| Crystal | Space group | Functional | V/N [Å³ per atom] |
|---|---|---|---|
| AsSF | P21 | LDA | 16.4 |